gaseous AlMe2(OAc) (name: (acetato)dimethylaluminium) was studied in G0W0@ωB97X-D3(BJ)//ωB97X-D3(BJ) (remark: not checked against measurements), where its binding energy of occupied level 14 (counted from the highest, with levels of like energy grouped) equals 30.9 eV and its binding energy of occupied level 15 (counted from the highest, with levels of like energy grouped) equals 34.3 eV. gaseous AlMe2(NiPr2) (name: (diisopropylamido)dimethylaluminium) was studied in G0W0@ωB97X-D3(BJ)//ωB97X-D3(BJ) (remark: not checked against measurements), where its binding energy of occupied level 14 (counted from the highest, with levels of like energy grouped) equals 16.4 eV, its binding energy of occupied level 15 (counted from the highest, with levels of like energy grouped) equals 18.1 eV, its binding energy of occupied level 16 (counted from the highest, with levels of like energy grouped) equals 19.7 eV, its binding energy of occupied level 17 (counted from the highest, with levels of like energy grouped) equals 21.7 eV, its binding energy of occupied level 18 (counted from the highest, with levels of like energy grouped) equals 22.2 eV and its binding energy of occupied level 19 (counted from the highest, with levels of like energy grouped) equals 22.9 eV. Within G0W0@ωB97X-D3(BJ)//ωB97X-D3(BJ), gaseous PhOMe (name: anisole) (remark: not checked against measurements) is found to have a binding energy of occupied level 14 (counted from the highest, with levels of like energy grouped) of 22.5 eV, a binding energy of occupied level 15 (counted from the highest, with levels of like energy grouped) of 23.7 eV, a binding energy of occupied level 16 (counted from the highest, with levels of like energy grouped) of 26.3 eV and a binding energy of occupied level 17 (counted from the highest, with levels of like energy grouped) of 32.5 eV.